First-principles data

At the DFT-PBE level, InScYN3 [P3m1, #156] (+1.5% shear deformation between [11-20] and [1-100]) (remark: without LO-TO splitting) shows a highest optical phonon frequency at Γ of 573 cm-1.
At the revPBE level, GaAuCs2Cl6 [Pmn2_1, #31] (P = 4 GPa) shows a computed minimum vertical band gap of 1.148 eV.
According to DFT-PBEsol, a 2D sheet of TiHf2Se6 (uniaxially strained in-plane by -1%, normal to a shortest lattice vector) (remark: doubtful) has a near-Fermi-level density of states (DOS, window half-width ≈ 0.2 eV) of 0.141 states/eV per atom.
At the WC level, NbTiO4 [P2_1/c, #14] (remark: doubtful) shows a near-Fermi-level density of states (DOS, window half-width ≈ 0.4 eV) of 0.598 states/eV per atom and a near-EF spin polarization of 28.39 %.
According to SevenNet-0 (machine-learned potential), Ga2Ir2Y3Sb2 [C2/m, #12] (+1.5% axial strain in the [001] direction) has a strain-induced change in total energy of 0.911 meV atom⁻¹ and a longitudinal stress in uniaxial tension (+) or compression (−) of 0.906 GPa.
According to HSE06@PBE, ZnCaAsI [R3m, #160] has a computed band gap of 1.83 eV.
At the DFT-r2SCAN level, Re3B [Cmcm] (-1.5% biaxial strain in the (001) plane) shows a longest B bond length in the first coordination shell of 2.220 angstrom and an out-of-plane strain normal to (001) of 1.669 %.
According to DFT-PBEsol, a 2D sheet of Nb2SnSe6 (at the lattice parameters of SnNb2S6) has a ⟨dNN⟩ of 2.593 angstrom, a thickness d from the bottommost to the topmost atom of 4.187 angstrom and a first-shell ⟨d⟩ at the Se site of 2.829 angstrom.
At the DFT-PBE level, Co8NbTi3 [R3m, #160] (remark: doubtful: it includes the strain energy of another functional's geometry) shows a heat of formation of -0.21 eV/atom.
At the DFT-PBE level, NbTaNa2O6 [P4/mmm, #123] (+2.25% shear deformation between [001] and [100]) shows a strain-induced change in total energy of 1.525 meV atom⁻¹ and a shearing stress (τ) of 1.749 GPa.
At the DFT-PBEsol level, ordered In0.5Al0.5N [P3m1, #156] (+2.25% [1-100] uniaxial strain, lateral dimensions fixed) (remark: doubtful) shows a mean electronic dielectric constant ε∞ of 6.536 and an orientationally averaged refractive index in the long-wavelength limit of 2.557.
At the rigid-ion Morse (force field) level, BaCaTi2O6 [R3m] (remark: doubtful) shows an atomic volume of 12.2 Å^3/atom.
According to RPBE+D3, AlB5N6 [P3m1, #156] has a computed band gap of 0.00 eV.
According to DFT-r2SCAN, NiPtPd3Si5 [P4mm, #99] (at the lattice parameters of Co3PtNiSi5) has a near-Fermi-level density of states (DOS, window half-width ≈ 0.2 eV) of 0.256 states/eV per atom.
At the DFT-PBEsol level, ordered Si0.5Sn0.5 [P3m1, #156] (biaxially strained by +2% in the (11-20) plane) shows a lattice constant a of 4.254 angstrom, a c-axis length of 10.70 angstrom, a density ρ of 4.438 g/cm³, a ⟨dNN⟩ of 2.537 angstrom, a smallest first-neighbour distance of silicon of 2.375 angstrom and a longest Si bond length in the first coordination shell of 2.622 angstrom.
According to HSE06@PBE, Ga3InSeS3 [P3m1, #156] (biaxially strained by -0.8% in the (0001) plane) has a computed minimum vertical band gap of 2.115 eV.